First-principles data

Calculations on ZnHg3STe3 (Pmm2) with SOGGA yield a calculated bandgap of 0.00 eV.
With HSE06 hybrid DFT, we obtain for 6H-Ta₂SrBa₃O₉ (at 6 GPa) a calculated bandgap of 5.71 eV.
With HSE06 hybrid DFT, we obtain for Bi₂Hf₆As (P6̄2m, No. 189) a calculated bandgap of 0.00 eV.
Calculations on C2H8FN4O4P (Cc) with DFT-LDA yield a calculated bandgap of 5.05 eV.
Calculations on C₃₈H₂₂ (P2₁/c, No. 14) with GW (G0W0 from r2SCAN) yield a calculated bandgap of 2.56 eV.
With HSE06 hybrid DFT, we obtain for Cr₂TiHf₃Si₄ (Amm2, No. 38) (-1% uniaxial strain along [100]) a calculated bandgap of 0.00 eV.
Calculations on ZrHfSeS₅ (Pm, No. 6) with rev-vdW-DF2 yield a calculated bandgap of 0.81 eV.
With r2SCAN meta-GGA, we obtain for Sb₂AlP₂As (I4/mmm, No. 139) a calculated bandgap of 0.00 eV.
Calculations on C₆H₄BClF₃NO₂ (C2/c, No. 15) with HSE06+D3 yield a calculated bandgap of 5.09 eV.
Calculations on Pb3Ge2Sn (I-4m2) (-1.5% biaxial strain in the (001) plane) with DFT (PBEsol) yield a calculated bandgap of 0.00 eV.
Calculations on Au4CuAg4 (I-42m) with r2SCAN meta-GGA yield a calculated bandgap of 0.00 eV.
With DFT (PBEsol), we obtain for PdRhLa₂B₂N₂ (P4̄m2, No. 115) a calculated bandgap of 0.00 eV.